Simulation summary

Ti₂AlN in P6₃/mmc, #194, one C atom captured by the Ti monovacancy, C adjacent to 3 Al and 3 Ti, including the cost of creating the vacancy, CH₄ as C source with H₂ as by-product, elemental reservoir for the removed Ti by RPBE on rescaled r2SCAN geometries (remark: not checked against measurements; a site further from the vacancy may bind it more) => solution energy E_sol excluding zero-point energy 5.81 eV, impurity solution energy after r2SCAN zero-point correction 5.26 eV
(0001)-oriented α-Al₂O₃ with its surface hydroxylated to 15.3 bridging OH per nm², C atom (in CH3In; bonded to 3 H and In) of the adsorbed product of the step O-H* + O-InMe2* → (O)2InMe* + CH4 (earlier: InMe3 binds at O-H and loses Me as CH4), coverage = 0.73/nm2 by HSE06 ΔSCF on r2SCAN+rVV10 geometries (remark: its lab check passed, but had no case like this; the product may have lower forms) => C 1s core ionization energy (relative to the vacuum level of the surface with no adsorbate, calibrated using one experimental peak) 288.62 eV